First-principles data

Compound & Space group & Case & Theory & Result \\
\hline
cubic hafnium nitride & Fm3̄m & vacancy-mediated migration of La, on Hf's site, paired with a vacancy of Hf & r2SCAN & Bader atomic charge of lanthanum in the transition-state configuration 1.42 e; La magnetic moment at the saddle point 0 Bohr magnetons; V_rel (saddle point) 16.3 Å^3; minimum La-N distance at the transition state 2.38 Å \\
hexagonal lanthanum oxide & - & (Hf_La–Y_La) defect complex, charge +1, on the O site with 4 La at 2.37 to 2.45 Å & r2SCAN & avg. Bader charge (2 La sites, 3.6 Å from defect center) 2.09 e; net Bader charge of one lanthanum atom located 3.9 Å from the centre of the defect 2.08 e; net Bader charge of one lanthanum atom located 4.0 Å from the centre of the defect 2.08 e; net Bader charge of one lanthanum atom located 4.3 Å from the centre of the defect 2.09 e; net Bader charge of one lanthanum atom located 4.4 Å from the centre of the defect 2.09 e; net Bader charge of one oxygen atom located 4.5 Å from the centre of the defect -1.37 e \\
cubic titanium carbide & Fm3̄m & vacancy-mediated migration of La, on Ti's site, paired with a vacancy of Ti & r2SCAN & Bader atomic charge of lanthanum in the transition-state configuration 1.37 e; La magnetic moment at the saddle point 0 Bohr magnetons; V_rel (saddle point) 17.8 Å^3; minimum La-C distance at the transition state 2.39 Å; minimum La-Ti distance at the transition state 2.90 Å \\